DFT results

Crystal	Space group	System	Method	Remark	Result
Al₄SnSiSe₂	I4̄	-	r2SCAN	-	static permittivity 12.9
GaAl₃P₂Sb₂	P4̄m2	-1% uniaxial strain along [001]	PBEsol	without LO-TO splitting	top optical phonon 395 cm-1
NbAl	Cmcm	-	RPA@r²SCAN	-	energy of formation -0.28 eV/atom
In₆N₂P₃As	P3m1	-	PET-MAD-S 1.6 (machine-learned potential)	without LO-TO splitting	top optical phonon 537 cm-1